{"compound": "an O vacancy with added H near the interface of amorphous ZrO2 on amorphous Al2O3", "system": "1.9 Å into the amorphous Al2O3 from interface 1", "method": "HISS", "remark": "one site in one model; a metastable level in HSE06; the passivant doesn't stay bonded at the defect; the same calculation in HSE06 missed its lab check", "transition level above valence band of amorphous ZrO2 (+2/+1) [eV]": 2.30}
{"compound": "oxygen interstitial close to the amorphous ZrO2/amorphous SiO2 interface", "system": "0.8 Å into the amorphous ZrO2 from interface 1, bonded to 2 O at charge +2, bonded to 3 Zr at charge -2", "method": "DFT (r2SCAN)", "remark": "one site in one model; the defect moves or rebonds away from this site; not converged with the cell's size; its depth differs with its charge; the same calculation in HSE06 missed its lab check", "transition level above valence band of amorphous ZrO2 (+2/0) [eV]": 0.53, "transition level above valence band of amorphous ZrO2 (0/-2) [eV]": 0.91}